Simulation summary

r²SCAN gives Y6NiS5 in C2/m, #12 an average volume per atom of 21.5 Å³ per atom.
r2SCAN+U predicts that InVMo2O8 in P-3m1, #164 has an average volume per atom of 17.0 Å³ per atom.
r²SCAN predicts that La4CrOSe6 in Pmn2_1, #31 has an average volume per atom of 24.6 Å³ per atom.
r2SCAN+rVV10 gives InAtBr in Cm, #8 an average volume per atom of 40.2 Å³ per atom.
r²SCAN gives Ra2Os7O18 in P-1, #2 an average volume per atom of 12.5 Å³ per atom.
r2SCAN+U predicts that Sr2UO4 in Pbam, #55 has an average volume per atom of 16.4 Å³ per atom.
r2SCAN+rVV10 gives BaZnTiSe4 in P4/nbm, #125 an average volume per atom of 29.1 Å³ per atom.
r²SCAN gives La2Cu3Si5 in Ibam, #72 an average volume per atom of 17.3 Å³ per atom.
r²SCAN predicts that LaNi2SnP in P4/nmm, #129 has an average volume per atom of 18.1 Å³ per atom.
r²SCAN gives HfFeRhIn in F-43m, #216 an average volume per atom of 16.4 Å³ per atom.
r²SCAN gives Sr2CaPd4Sn3 in P-4m2, #115 an average volume per atom of 24.1 Å³ per atom.
r²SCAN predicts that La3RhPd2 in Cmmm has an average volume per atom of 24.1 Å³ per atom.